We ran HSE06@PBE on a 2D sheet of monoclinic AlSe (aluminum monoselenide) in No. 12 (layer count 1) and found that its EA is 3.18 eV.
We ran rSCAN on the (11-20) surface of CdZnSe2 in R3m (6.3 Å film) and found that its EA is 4.01 eV.
When a (11-20)-oriented surface of rhombohedral TaSiC2 in No. 160 (d_slab = 6.4 Å) is calculated with PBEsol, the EA is 4.16 eV.
We ran LDA on a 2D sheet of CdCl2-type manganese dichloride (3 monolayers) (remark: not the ground state) and found that its EA is 5.13 eV.
We ran HSE06 on a (1 1 0)-oriented surface of γ-cuprous chloride (d_slab = 5.6 Å) and found that its EA is 3.52 eV.
We ran PBE on a (11-20)-oriented surface of trigonal AlYN2 in No. 156 (d_slab = 6.9 Å) and found that its EA is 1.94 eV.
When a (11-20)-oriented surface of rhombohedral ZnYPO in No. 166 (d_slab = 5.8 Å) is calculated with PBEsol, the EA is 3.13 eV.
We ran PBEsol on a (0001)-oriented surface of rhombohedral Y2O3 (yttrium(III) oxide) in No. 167 (d_slab = 10.0 Å) and found that its EA is 1.14 eV. Measurements on Y2O3 (Ia-3) find an electron affinity of 1.84 eV.
When a (0001)-oriented surface of corundum-type gallia (d_slab = 4.5 Å) is calculated with r²SCAN+D3(BJ), the EA is 3.41 eV. Experimentally, Ga2O3 (C2/m) has an electron affinity of 4 eV (approximate).
When the (11-20) surface of YLuO3 in P63/mmc (7.3 Å film) is calculated with PBEsol, the EA is 1.84 eV.
We ran HSE03 on the (010) surface of In2GaAs2Sb in Imm2 (13.1 Å film) and found that its EA is 3.95 eV.
When a (11-20)-oriented surface of hexagonal SnNaN in No. 186 (d_slab = 5.0 Å) is calculated with HSE06@PBE, the EA is 2.01 eV.
When Sn incorporated on the Sb sublattice (SnSb) (site 2 of 2) in a sheet of BiSb3O4Br4 (site fraction 1/6) is calculated with PBEsol (remark: doubtful), the EA is 5.72 eV.
We ran WC on a (0 0 1)-oriented surface of moganite (silicon dioxide) in No. 15 (d_slab = 3.4 Å) and found that its EA is 3.59 eV. Measurements on SiO2 (amorphous) find an electron affinity of 0.9 eV (300 K, approximate).
We ran LAK on a 2D sheet of rhombohedral BiSnSbTe4 in No. 166 (layer count 1) (remark: doubtful) and found that its EA is 4.00 eV.
We ran PBEsol on a (0001)-oriented surface of ilmenite-type LN (d_slab = 18.9 Å) and found that its EA is 2.76 eV. Experimentally, LiNbO3 (R3c) has an electron affinity of 1.5 eV.
We ran r2SCAN on a (0 1 0)-oriented surface of monoclinic ScTaO4 (scandium tantalate) in No. 15 (d_slab = 16.2 Å) and found that its EA is 2.87 eV.
We ran r2SCAN on a (1 0 0)-oriented surface of tetragonal ordered K0.4Na0.6Cl in No. 139 (d_slab = 8.4 Å) and found that its EA is 1.22 eV.
We ran vdW-DF-C09 on a (11-20)-oriented surface of rhombohedral Pb5SSe2Te2 in No. 160 (d_slab = 6.6 Å) and found that its EA is 4.04 eV.
We ran PBE on the neutral S vacancy (VS) in a sheet of MoS2 (molybdenum(IV) sulfide) (-2.4% in-plane biaxial strain, 36-atom supercell) and found that its EA is 4.62 eV.
We ran PBE on the (110) surface of PbGe in F-43m (4.6 Å film) and found that its EA is 4.00 eV.
We ran HSE06@PBE on a (1 1 0)-oriented surface of zinc-blende boron phosphide (d_slab = 11.3 Å) and found that its EA is 4.92 eV.
We ran PBEsol+D3 on a (1 0 0)-oriented surface of tetragonal ZnCd2S2Se in No. 119 (d_slab = 6.1 Å) and found that its EA is 3.87 eV.
When a (11-20)-oriented surface of trigonal ordered HgS0.5Se0.5 in No. 156 (d_slab = 4.3 Å) is calculated with PW91, the EA is 3.81 eV.